Σ19 (532)[-111] symmetric tilt grain boundary in rock-salt TiN by DFT-r2SCAN => nearest-neighbor N-N distance (shortest) 2.49 Å, nearest-neighbor N-Ti distance (shortest) 1.95 Å, nearest-neighbor Ti-Ti distance (shortest) 2.61 Å
(30-32) twin grain boundary in WC-structured TaN by DFT-r2SCAN (remark: a lower structure may exist) => nearest-neighbor N-N distance (shortest) 2.70 Å, nearest-neighbor N-Ta distance (shortest) 1.99 Å, nearest-neighbor Ta-Ta distance (shortest) 2.84 Å